Simulation summary

Ni2CuAl3 [P4/mmm], (100) surface, ending in half a plane of Al over Ni2Cu / r²SCAN / WF 4.23 eV
(001) ZnMnHfS₄ surface [Imma, no. 74], Zn termination above 2 S / r²SCAN / WF 4.85 eV
(111) MgGa₅O₈ surface [F4̄3m, no. 216], half a plane of Ga termination above Mg / r²SCAN / WF 3.39 eV
HfZr3O [Pm-3m], (110) surface, ending in 2 Zr over HfZrO / r²SCAN / WF 3.18 eV
(001) SrZn₂AlGe surface [Imm2, no. 44], Zn termination above ZnAl / r²SCAN / WF 3.73 eV
(011̄2) LaScRh₂Ga₂ surface [P3̄m1, no. 164], Rh termination above Ga / r²SCAN / WF 2.93 eV
(001) Fe₁₅Ge surface [Cmmm, no. 65], Fe₃Ge termination above 4 Fe / r²SCAN / WF 4.45 eV
(120) Sr₅In₂Bi₆ surface [Pbam, no. 55], half a plane of Sr termination above SrBi / r2SCAN+rVV10 / WF 3.52 eV
hcp Dy [P63/mmc], (0001) surface, ending in Dy over Dy / r²SCAN / WF 3.57 eV [experimental value: Dy (A3 (hcp), P63/mmc): work function 3.09 eV (thermionic)]
(103) LaMnIrSi₂ surface [I4̄m2, no. 119], half a plane of Mn termination above Ir / r²SCAN / WF 3.50 eV
(001) Y₃MnB₇ surface [Cmcm, no. 63], Y termination above B / r²SCAN / WF 2.94 eV
Y6P2Se3S [C2/m], (001) surface, ending in Y over Se, Y and P / r²SCAN / WF 3.21 eV